Calculated properties

crystal; system; functional; remark; result
methylated a-SiO₂ (SiOCH model) with 2.8 Si-CH₃ and 1.4 OH per nm²; "reaction O-H* + Ru(tmm)(CO)3 → O-Ru(CO)3(tmm·H)* (Ru(tmm)(CO)3 = tricarbonyl(trimethylenemethane)ruthenium) at a full inhibitor layer of (tert-butyl)(dimethylamino)dimethylsilane (bound by SiMe2(tBu)(NMe2) + H* → SiC6H15* + C2H7N; 0.7 per nm²), supercell area 1.45 nm², p_gas = 10 Pa"; transition-state theory on optB88-vdW//r2SCAN+rVV10; "not checked against measurements; one patch of a glass that a learned potential made; the slab may have a lower form; with estimated vibrations"; "Arrhenius activation energy referenced to the adsorbed state at 250 °C 1.73 eV; log10 of the surface reaction rate constant relative to the adsorbed state, k in s⁻¹, T = 250 °C -3.6; log k_b (base 10, backward reaction, s⁻¹) at 250 °C 4.8; log10 of the forward rate per site in s⁻¹ at 250 °C, ignoring the reverse reaction -10.6"
amorphous HfO2 with 6.7 OH per nm²; "Hf(NO3)4 adsorbed on a full inhibitor layer of acetic acid (bound by AcOH + OH* → C2H3O2* + H2O; 6.7 per nm²), 1.19 nm² cell, gas at 10 Pa"; transition-state theory on HSE06-D3(BJ)//r2SCAN+rVV10; "not checked against measurements; one patch of a glass that a learned potential made; with estimated vibrations"; log10(θ) at adsorption-desorption equilibrium for the intact molecule, 250 °C, reactions ignored -1.1
clean TiN(100) surface; "RuO4 adsorbed on a full inhibitor layer of diethyl sulfide (bound by Et2S → C2H5S* + C2H5*; 2.2 per nm²), simulation cell cross-section 1.78 nm²"; rev-vdW-DF2//r2SCAN+rVV10; "not checked against measurements; its electronic state is in doubt"; E_ads of the molecule (negative = bound) -4.50 eV
W(110), with half a layer of O in threefold hollows (2×1); "reaction MoO2Cl2 → MoO2Cl* + Cl* at a full inhibitor layer of (dimethylamino)trimethylsilane (bound by SiMe3(NMe2) → SiC3H9* + C2H6N*; 1.2 per nm²), 1.70 nm² cell"; r2SCAN+rVV10; not checked against measurements; reaction energy to the adsorbed products, relative to the separated reactants -2.56 eV
clean Cu(110) surface; "reaction Hf(NMe2)4 → Hf(NMe2)3* + NMe2* (Hf(NMe2)4 = tetrakis(dimethylamido)hafnium) at a full inhibitor layer of aniline (bound by aniline → C6H6N* + ½ H2; 3.7 per nm²), less one molecule per cell,, supercell area 1.08 nm², p_gas = 10 Pa"; transition-state theory on rev-vdW-DF2//r2SCAN+rVV10; "not checked against measurements; the product can fall back, so it assumes a further step that takes 1 s; with estimated vibrations"; "log10 of the net rate per site in s⁻¹ at 150 °C, ignoring competing reactions -11.5; log10 of the net rate per site in s⁻¹ at 250 °C, ignoring competing reactions -12.8; log10 of the net rate per site in s⁻¹ at 350 °C, ignoring competing reactions -13.7"
clean Ru(0001) surface; "reaction Ru(EtCp)2 → C14H17Ru* + H* (by C-H scission; Ru(EtCp)2 = bis(ethylcyclopentadienyl)ruthenium) at a full inhibitor layer of butyltrihydroxysilane (bound by Si(nBu)(OH)3 → SiC4H11O3* + ½ H2; 5.1 per nm²), simulation cell cross-section 1.57 nm²"; r2SCAN+rVV10; "not checked against measurements; from a constrained structure, not a true saddle"; "E_TS relative to the separated reactants 4.30 eV; energy barrier with respect to the adsorbed state 5.00 eV; shift of the transition-state energy by the inhibitor, inhibited less uninhibited surface, each at its best site 6.59 eV"